Formula; Case; Functional; Remark; Effective coordination number of Sc; Largest displacement of Sc from its ideal site [Å]; Largest displacement of O from its ideal site [Å]; Mean bond length of Li [Å]; Shortest bond of Li [Å]; Effective coordination number of Li
TiO₂ in the rutile structure with Sc on 1 of the Ti sites and Li on 1 of the interstitial sites in 16 formula units; lowest arrangement found, stress-free, space group P1; r²SCAN+rVV10; "not checked against measurements; the rutile cell can't hold a distortion that may lower it"; 6; 0.10; 0.24; 1.936; 1.817; 5